Calculated properties

DFT-HSE06 predicts that a F–vacancy defect pair (FN–VGa) in gallium nitride (in its lowest form at each charge) (remark: not checked against measurements) has a defect level E(0/-1) − E_v, hydrostatic strain with ΔV/V₀ = -1.5% of 1.560 eV, a defect level E(0/-1) − E_v, hydrostatic strain with ΔV/V₀ = +1.5% of 1.562 eV, a (0/-1) charge transition level above the VBM at -2% biaxial strain in the (001) plane of 1.523 eV, a (0/-1) charge transition level above the VBM at +2% biaxial strain in the (001) plane of 1.454 eV, an ε(0/-1) − E_VBM for the lowest-energy orientation under [100] uniaxial stress at -1% strain of 1.537 eV and an ε(0/-1) − E_VBM for the lowest-energy orientation under [100] uniaxial stress at +1% strain of 1.539 eV.